DFT results

NbW2Mo [F-43m] was studied in PET-OMAD-S (machine-learned potential), where its Voigt–Reuss–Hill shear modulus equals 94.31 GPa, its Young's modulus (Voigt–Reuss–Hill average) equals 251.4 GPa, its c11 equals 397.8 GPa, its c12 equals 177.2 GPa, its c44 equals 84.94 GPa and its Poisson's ratio from the Hill-averaged bulk and shear moduli equals 0.333.
triclinic disodium disulfide (NaS) [No. 2] (on the lattice of NaSe) was studied in vdW-DF-cx, where its calculated minimum vertical band gap equals 1.727 eV.